Calculated properties

Ir2FeNi (I-4m2) by GGA-PBEsol => volume 12 Å³/atom
Rh2PtAl3 (P4/mmm) by r²SCAN => density of states within about 0.4 eV of the Fermi level 0.403 states/eV per atom, highest zone-centre vibration of the computed cell 361.6 cm⁻¹